When a surface Ru atom (bonded to 6 Al and 4 Ru, and to Si and Cl of the adsorbate; 0.2 Å above the adsorbate-free surface's top heavy atom) beside reacted SiHCl3 (split into Cl2Si (on Ru), H (on Ru) and Cl (on Al and Ru)) on bare RuAl(110) surface (adsorbed at a surface density of 1.00 × 10¹⁴ per cm²) is calculated with PBEsol ΔSCF on r2SCAN+rVV10 geometries (remark: its lab check passed, but had no case like this; its calibration, in a metal, may not carry over; other products may be lower), the Ru 3d5/2 binding energy (referenced to the Fermi level, calibrated to one measured line) is 278.97 eV. We ran r2SCAN ΔSCF on r2SCAN+rVV10 geometries on a surface Ru atom (bonded to 9 Ru, and to C of the adsorbate; level with the adsorbate-free surface's top heavy atom; one of 6 alike) beside reacted InMe3 (split into CH3In (on Ru) and 2 × CH3 (on Ru)) on bare Ru(0001) (coverage 0.99 per nm²) (remark: its lab check passed, but had no case like this; other products may be lower) and found that its Ru 3d5/2 binding energy (referenced to the Fermi level, calibrated to one measured line) is 279.77 eV, its Ru 3d5/2 binding energy shift relative to the substrate peak is -0.22 eV, its ΔBE_initial(Ru 3d5/2) vs. substrate peak is -0.17 eV and its final-state contribution to the Ru 3d5/2 core-level shift relative to the substrate peak is -0.05 eV.